Q: What does vdW-DF-cx give for a neutral Ti monovacancy (V<sub>Ti</sub>) in titanium dioxide-II [Pbcn, no. 60] (24-atom supercell)?
A: The net spin moment of the cell is 4 μB and the largest spin moment on one atom is 0.627 μB.

Task: estimate the DFT (PBE) result for Ga3Al2As5 [Imm2].
Answer: volume 24 Å³/atom

Q: What does PBE+D3(BJ) give for rhombohedral Pt<sub>3</sub>TeSe<sub>5</sub> [R3, no. 146]?
A: The energy of mixing from PtSe2 and PtTe2 in the P-3m1 structure is 8.103 meV/atom.

Q: What does rev-vdW-DF2 give for an atomically thin sheet of orthorhombic MoWTe<sub>4</sub> [Pmn2<sub>1</sub>, no. 31] (1L nanosheet)?
A: The energy of formation is -0.1 eV/atom.

Q: What does DFT (r2SCAN) give for tetragonal GaBAs<sub>2</sub> [P-4m2, no. 115] (remark: doubtful: the cell and its end members may not have kept one structure)?
A: The energy of mixing from BAs and GaAs in the F-43m structure is 198.5 meV/atom.

Task: estimate the DFT (LDA) result for an atomically thin sheet of monoclinic PtSnS<sub>2</sub>Se<sub>2</sub> [Pm, no. 6] (2 monolayers) (remark: doubtful).
Answer: electron affinity 4.7 eV

Task: estimate the DFT (PBE) result for a sheet of HfSnS2Se2 (remark: doubtful).
Answer: work function 5.9 eV

Q: What does DFT (PBE) give for a neutral Lu interstitial in LuScSi2O7 [C2] (33-atom cell)?
A: The net spin moment of the cell is 1.001 μB and the largest spin moment on one atom is 0.196 μB.

Task: estimate the DFT (PBE) result for the (0 0 1) facet of bcc iron [Im-3m, no. 229] (4.3 Å thin film).
Answer: net moment 2.8 μB/atom

Q: What does MACE-MPA-0 (machine-learned potential) give for the (10-10) facet of trigonal Sn<sub>3</sub>SeTe<sub>2</sub> [P-3m1, no. 164] (7.6 Å thin film)?
A: The surface energy is 0.2 J/m2.

Q: What does WC give for Sc2YAlSi4O14 [C2] (remark: doubtful)?
A: The mean electron mass is 5.33 m_e.

Task: estimate the DFT (PBEsol) result for Ti3Ni3GeSi2 [P-6].
Answer: calculated band gap 0.0 eV